Ni2CrO2(BO3) (Pbam), (101) surface; r²SCAN+U (remark: may be polar); surface energy 1.55 J m-2
Cu2MgSiS4 (Pmn21), (110) surface; r²SCAN+U; surface energy 0.40 J m-2
Bi₅O₂S₅ (101̄) surface (C2/m); r²SCAN; surface energy 0.19 J m-2
C15 ZrZn₂ (311) surface (Fd3̄m); r²SCAN; surface energy 1.70 J m-2